Calculated properties

formula  system  functional  remark  log10 of the net rate per site in s⁻¹, ignoring competing reactions (150 °C)  log10 of the net rate per site in s⁻¹, ignoring competing reactions (250 °C)  log10 of the net rate per site in s⁻¹, ignoring competing reactions (350 °C)
amorphous SiO₂ with 4.1 OH/nm²  reaction O-H* + Ru(tmm)(CO)3 → O-Ru(CO)3(tmm·H)* (Ru(tmm)(CO)3 = tricarbonyl(trimethylenemethane)ruthenium) at a full inhibitor layer of (tert-butyl)(dimethylamino)dimethylsilane (bound by SiMe2(tBu)(NMe2) + H* → SiC6H15* + C2H7N; 2.1 per nm²), 1.45 nm² cell, gas at 10 Pa  transition-state theory on rev-vdW-DF2//r²SCAN+rVV10  not checked against measurements; from a constrained structure, not a true saddle; one patch of a glass that a learned potential made; the product can fall back, so it assumes a further step that takes 1 s; the slab has a lower form; with estimated vibrations  -21.5  -20.2  -19.2
amorphous Si₃N₄ surface with 4.3 NH₂ nm⁻² and 4.3 NH nm⁻²  reaction N-H* + Ru(tmm)(CO)3 → N-Ru(CO)3(tmm·H)* (Ru(tmm)(CO)3 = tricarbonyl(trimethylenemethane)ruthenium) at a full inhibitor layer of acetylacetone (enol) (bound by Hacac + NH2* → C5H7O2* + NH3; 3.4 per nm²), 1.16 nm² cell, gas at 10 Pa  transition-state theory on r²SCAN+rVV10  not checked against measurements; from a constrained structure, not a true saddle; its edge-sharing tetrahedra may be unusually reactive; one patch of a glass that a learned potential made; the final products' energy is unknown; the slab has a lower form; with estimated vibrations  -42.3  -34.3  -28.8